oxygen vacancy in amorphous Ga–Zn–O (Ga:Zn = 1:5), 150-atom cell, configuration 2 | HSE06 + transition-state theory with r2SCAN prefactors (remark: a learned potential made the glass; not checked against measurements) | common logarithm of the defect's effective diffusion coefficient in cm² s⁻¹, 100 °C, EF = EC, trapping at charge 0 included -28.4 | common logarithm of the defect's effective diffusion coefficient in cm² s⁻¹, 200 °C, EF = EC, trapping at charge 0 included -22.6 | common logarithm of the defect's effective diffusion coefficient in cm² s⁻¹, 300 °C, EF = EC, trapping at charge 0 included -18.8 | common logarithm of the defect's effective diffusion coefficient in cm² s⁻¹, 400 °C, EF = EC, trapping at charge 0 included -16.1
O vacancy in low-density a-InGaZnO4 (density 4.75 g/cm³), 168-atom cell, configuration 4 | HSE06 (relaxed in HSE06) + transition-state theory with r2SCAN prefactors (remark: a learned potential made the glass; not checked against measurements; corrected for the glass's own relaxation) | log10(D [cm²/s]) (q = +2, T = 100 °C) -21.1 | log10(D [cm²/s]) (q = +2, T = 200 °C) -16.9 | log10(D [cm²/s]) (q = +2, T = 300 °C) -14.1 | log10(D [cm²/s]) (q = +2, T = 400 °C) -12.2
interstitial H in amorphous In-Ga-O with an In/Ga atomic ratio of 3/1, 180-atom cell, configuration 2 | HSE06 + transition-state theory with r2SCAN prefactors (remark: a learned potential made the glass; the activation energy is too high, to judge by measurements) | log10(D [cm²/s]) (q = +1, T = 100 °C) -18.0 | log10(D [cm²/s]) (q = +1, T = 200 °C) -14.6 | log10(D [cm²/s]) (q = +1, T = 300 °C) -12.4 | log10(D [cm²/s]) (q = +1, T = 400 °C) -10.8
oxygen vacancy in amorphous In–Ga–O (In:Ga = 2:1), 180-atom cell, configuration 5 | DD-PBE0 + transition-state theory with r2SCAN prefactors (remark: a learned potential made the glass; not checked against measurements; corrected for the glass's own relaxation) | log10(D [cm²/s]) (q = +2, T = 100 °C) -16.8 | log10(D [cm²/s]) (q = +2, T = 200 °C) -13.7 | log10(D [cm²/s]) (q = +2, T = 300 °C) -11.7 | log10(D [cm²/s]) (q = +2, T = 400 °C) -10.3
interstitial H in amorphous Ga-Zn oxide (Ga:Zn = 5:1), 174-atom sample no. 3 | HSE06 (relaxed in HSE06) + transition-state theory with r2SCAN prefactors (remark: a learned potential made the glass; the activation energy is too high, to judge by measurements) | log10(D [cm²/s]) (q = +1, T = 100 °C) -19.9 | log10(D [cm²/s]) (q = +1, T = 200 °C) -15.8 | log10(D [cm²/s]) (q = +1, T = 300 °C) -13.2 | log10(D [cm²/s]) (q = +1, T = 400 °C) -11.4
oxygen vacancy in amorphous In–Ga–Zn–O (In:Ga:Zn = 1:2:1), 171-atom cell, configuration 7 | HSE06 + transition-state theory with r2SCAN prefactors (remark: a learned potential made the glass; not checked against measurements) | log10(D [cm²/s]) (q = +2, T = 100 °C) -25.7 | log10(D [cm²/s]) (q = +2, T = 200 °C) -20.6 | log10(D [cm²/s]) (q = +2, T = 300 °C) -17.4 | log10(D [cm²/s]) (q = +2, T = 400 °C) -15.1
interstitial H in amorphous Ga2O3, 180-atom sample no. 6 | r2SCAN + transition-state theory (remark: a learned potential made the glass; the activation energy is too high, to judge by measurements) | common logarithm of the defect's effective diffusion coefficient in cm² s⁻¹, 100 °C, EF = EC, trapping at charge -1 included -23.3 | common logarithm of the defect's effective diffusion coefficient in cm² s⁻¹, 200 °C, EF = EC, trapping at charge -1 included -18.7 | common logarithm of the defect's effective diffusion coefficient in cm² s⁻¹, 300 °C, EF = EC, trapping at charge -1 included -15.8 | common logarithm of the defect's effective diffusion coefficient in cm² s⁻¹, 400 °C, EF = EC, trapping at charge -1 included -13.7
interstitial H in amorphous In-Ga-Zn oxide (In:Ga:Zn = 3:1:1), 168-atom sample no. 6 | DD-PBE0 + transition-state theory with r2SCAN prefactors (remark: a learned potential made the glass; the activation energy is too high, to judge by measurements) | log10(D [cm²/s]) (q = +1, T = 100 °C) -21.0 | log10(D [cm²/s]) (q = +1, T = 200 °C) -16.9 | log10(D [cm²/s]) (q = +1, T = 300 °C) -14.3 | log10(D [cm²/s]) (q = +1, T = 400 °C) -12.5
oxygen vacancy in amorphous In–Ga–O (In:Ga = 1:5), sample-averaged value | DD-PBE0 + transition-state theory with r2SCAN prefactors (remark: a learned potential made the glass; not checked against measurements) | log10(D [cm²/s]) (q = +2, T = 100 °C) -22.6 | log10(D [cm²/s]) (q = +2, T = 200 °C) -18.1 | log10(D [cm²/s]) (q = +2, T = 300 °C) -15.2 | log10(D [cm²/s]) (q = +2, T = 400 °C) -13.2
interstitial H in amorphous Ga-Zn-O with an Ga/Zn atomic ratio of 1/2, 156-atom cell, configuration 4 | DD-PBE0 + transition-state theory with r2SCAN prefactors (remark: a learned potential made the glass; the activation energy is too high, to judge by measurements) | common logarithm of the defect's effective diffusion coefficient in cm² s⁻¹, 100 °C, EF = EC, trapping at charge -1 included -20.9 | common logarithm of the defect's effective diffusion coefficient in cm² s⁻¹, 200 °C, EF = EC, trapping at charge -1 included -16.7 | common logarithm of the defect's effective diffusion coefficient in cm² s⁻¹, 300 °C, EF = EC, trapping at charge -1 included -14.0 | common logarithm of the defect's effective diffusion coefficient in cm² s⁻¹, 400 °C, EF = EC, trapping at charge -1 included -12.1
an O vacancy in amorphous In-Ga-Zn oxide (In:Ga:Zn = 2:1:1), 171-atom sample no. 8 | DD-PBE0 + transition-state theory with r2SCAN prefactors (remark: a learned potential made the glass; not checked against measurements) | log10(D [cm²/s]) (q = +2, T = 100 °C) -23.4 | log10(D [cm²/s]) (q = +2, T = 200 °C) -18.9 | log10(D [cm²/s]) (q = +2, T = 300 °C) -16.0 | log10(D [cm²/s]) (q = +2, T = 400 °C) -14.0
interstitial H in amorphous In-Ga-O with an In/Ga atomic ratio of 1/2, 180-atom cell, configuration 1 | DD-PBE0 + transition-state theory with r2SCAN prefactors (remark: a learned potential made the glass; the activation energy is too high, to judge by measurements; the highest saddle's energy is only estimated) | log10(D [cm²/s]) (q = +1, T = 100 °C) -20.8 | log10(D [cm²/s]) (q = +1, T = 200 °C) -16.6 | log10(D [cm²/s]) (q = +1, T = 300 °C) -13.9 | log10(D [cm²/s]) (q = +1, T = 400 °C) -12.0
interstitial H in amorphous In-Zn oxide (In:Zn = 1:1), 162-atom sample no. 2 | HSE06 + transition-state theory with r2SCAN prefactors (remark: a learned potential made the glass; the activation energy is too high, to judge by measurements) | log10(D [cm²/s]) (q = +1, T = 100 °C) -17.1 | log10(D [cm²/s]) (q = +1, T = 200 °C) -13.9 | log10(D [cm²/s]) (q = +1, T = 300 °C) -11.9 | log10(D [cm²/s]) (q = +1, T = 400 °C) -10.5
an O vacancy in amorphous In-Ga-Zn oxide (In:Ga:Zn = 1:3:6), 154-atom sample no. 1 | HSE06 + transition-state theory with r2SCAN prefactors (remark: a learned potential made the glass; not checked against measurements) | log10(D [cm²/s]) (q = +2, T = 100 °C) -23.1 | log10(D [cm²/s]) (q = +2, T = 200 °C) -18.2 | log10(D [cm²/s]) (q = +2, T = 300 °C) -15.1 | log10(D [cm²/s]) (q = +2, T = 400 °C) -13.0
oxygen vacancy in amorphous In–Zn–O (In:Zn = 1:3), sample-averaged value | HSE06 + transition-state theory with r2SCAN prefactors (remark: a learned potential made the glass; not checked against measurements) | common logarithm of the defect's effective diffusion coefficient in cm² s⁻¹, 100 °C, EF = EC, trapping at charge 0 included -18.5 | common logarithm of the defect's effective diffusion coefficient in cm² s⁻¹, 200 °C, EF = EC, trapping at charge 0 included -14.8 | common logarithm of the defect's effective diffusion coefficient in cm² s⁻¹, 300 °C, EF = EC, trapping at charge 0 included -12.5 | common logarithm of the defect's effective diffusion coefficient in cm² s⁻¹, 400 °C, EF = EC, trapping at charge 0 included -10.8
H interstitial in amorphous In-Ga-Zn-O (In:Ga:Zn = 3:1:2), 168-atom cell, configuration 6 | DD-PBE0 + transition-state theory with r2SCAN prefactors (remark: a learned potential made the glass; the activation energy is too high, to judge by measurements; the highest saddle's energy is only estimated; corrected for the glass's own relaxation) | log10(D [cm²/s]) (q = +1, T = 100 °C) -16.4 | log10(D [cm²/s]) (q = +1, T = 200 °C) -13.4 | log10(D [cm²/s]) (q = +1, T = 300 °C) -11.4 | log10(D [cm²/s]) (q = +1, T = 400 °C) -10.1
interstitial H in amorphous In-Ga-Zn oxide (In:Ga:Zn = 5:1:3), 168-atom sample no. 2 | HISS + transition-state theory with r2SCAN prefactors (remark: a learned potential made the glass; the activation energy is too high, to judge by measurements; the highest saddle's energy is only estimated) | log10(D [cm²/s]) (q = +1, T = 100 °C) -22.9 | log10(D [cm²/s]) (q = +1, T = 200 °C) -18.0 | log10(D [cm²/s]) (q = +1, T = 300 °C) -14.8 | log10(D [cm²/s]) (q = +1, T = 400 °C) -12.6
interstitial H in non-crystalline In2O3, 180-atom cell, configuration 5 | r2SCAN + transition-state theory (remark: a learned potential made the glass; the activation energy is too high, to judge by measurements) | log10(D [cm²/s]) (q = +1, T = 100 °C) -18.0 | log10(D [cm²/s]) (q = +1, T = 200 °C) -14.4 | log10(D [cm²/s]) (q = +1, T = 300 °C) -12.1 | log10(D [cm²/s]) (q = +1, T = 400 °C) -10.5
oxygen vacancy in amorphous Ga–Zn–O (Ga:Zn = 1:1), 162-atom cell, configuration 1 | r2SCAN + transition-state theory (remark: a learned potential made the glass; not checked against measurements) | log10(D [cm²/s]) (q = +2, T = 100 °C) -24.5 | log10(D [cm²/s]) (q = +2, T = 200 °C) -19.4 | log10(D [cm²/s]) (q = +2, T = 300 °C) -16.0 | log10(D [cm²/s]) (q = +2, T = 400 °C) -13.7
oxygen vacancy in amorphous In–Ga–Zn–O (In:Ga:Zn = 1:1:4), 156-atom cell, configuration 2 | r2SCAN + transition-state theory (remark: a learned potential made the glass; not checked against measurements; corrected for the glass's own relaxation) | common logarithm of the defect's effective diffusion coefficient in cm² s⁻¹, 400 °C, EF = EC, trapping at charge 0 included -9.3
interstitial H in amorphous In-Ga-Zn oxide (In:Ga:Zn = 2:3:1), 174-atom sample no. 5 | HSE06 (relaxed in HSE06) + transition-state theory with r2SCAN prefactors (remark: a learned potential made the glass; the activation energy is too high, to judge by measurements) | log10(D [cm²/s]) (q = +1, T = 100 °C) -22.4 | log10(D [cm²/s]) (q = +1, T = 200 °C) -17.9 | log10(D [cm²/s]) (q = +1, T = 300 °C) -14.9 | log10(D [cm²/s]) (q = +1, T = 400 °C) -12.9
H interstitial in amorphous In-Ga-Zn-O (In:Ga:Zn = 2:1:3), 162-atom cell, configuration 5 | DD-PBE0 + transition-state theory with r2SCAN prefactors (remark: a learned potential made the glass; the activation energy is too high, to judge by measurements) | log10(D [cm²/s]) (q = +1, T = 100 °C) -21.4 | log10(D [cm²/s]) (q = +1, T = 200 °C) -17.1 | log10(D [cm²/s]) (q = +1, T = 300 °C) -14.3 | log10(D [cm²/s]) (q = +1, T = 400 °C) -12.3
an O vacancy in amorphous In-Ga-Zn oxide (In:Ga:Zn = 5:1:6), mean over samples | r2SCAN + transition-state theory (remark: a learned potential made the glass; not checked against measurements) | log10(D [cm²/s]) (q = +2, T = 100 °C) -17.5 | log10(D [cm²/s]) (q = +2, T = 200 °C) -14.1 | log10(D [cm²/s]) (q = +2, T = 300 °C) -12.0 | log10(D [cm²/s]) (q = +2, T = 400 °C) -10.5
oxygen vacancy in amorphous In–Ga–Zn–O (In:Ga:Zn = 1:3:2), 168-atom cell, configuration 1 | HISS + transition-state theory with r2SCAN prefactors (remark: a learned potential made the glass; not checked against measurements; corrected for the glass's own relaxation) | log10(D [cm²/s]) (q = +2, T = 100 °C) -26.0 | log10(D [cm²/s]) (q = +2, T = 200 °C) -20.8 | log10(D [cm²/s]) (q = +2, T = 300 °C) -17.4 | log10(D [cm²/s]) (q = +2, T = 400 °C) -15.1
H interstitial in amorphous In-Ga-Zn-O (In:Ga:Zn = 2:2:1), 168-atom cell, configuration 5 | HSE06 + transition-state theory with r2SCAN prefactors (remark: a learned potential made the glass; the activation energy is too high, to judge by measurements) | log10(D [cm²/s]) (q = +1, T = 100 °C) -18.0 | log10(D [cm²/s]) (q = +1, T = 200 °C) -14.4 | log10(D [cm²/s]) (q = +1, T = 300 °C) -12.0 | log10(D [cm²/s]) (q = +1, T = 400 °C) -10.3
oxygen vacancy in amorphous In–Zn–O (In:Zn = 2:1), 168-atom cell, configuration 2 | HSE06 + transition-state theory with r2SCAN prefactors (remark: a learned potential made the glass; not checked against measurements) | log10(D [cm²/s]) (q = +2, T = 100 °C) -15.1 | log10(D [cm²/s]) (q = +2, T = 200 °C) -12.1 | log10(D [cm²/s]) (q = +2, T = 300 °C) -10.2 | log10(D [cm²/s]) (q = +2, T = 400 °C) -8.9